Calculated properties

At the G0W0 with spin-orbit coupling level, monoclinic InNaCl2 (Cm) shows a calculated band gap Eg of 4.03 eV.

At the HSE06 level, orthorhombic B3ON2F (Pmmn) shows a calculated band gap Eg of 6.34 eV.

At the HSE06 level, orthorhombic Mg2AlO5B (Pbam) shows a calculated band gap Eg of 7.26 eV.

According to r2SCAN, calcium-ferrite-type Ga2CaO4 (no spin) has a calculated band gap Eg of 4.00 eV.

At the r2SCAN+U level, monoclinic Ni2Ge3O8 (C2/m) shows a calculated band gap Eg of 3.07 eV.

At the HSE06 level, Cs4B6Bi5Sb6 (R3) shows a calculated band gap Eg of 0.70 eV.

At the HSE06 level, orthorhombic GaHfSb (Fdd2) shows a calculated band gap Eg of 0.00 eV.

At the rev-vdW-DF2 level, monoclinic MoNaOBr2F3 (C2/m) shows a calculated band gap Eg of 0.98 eV.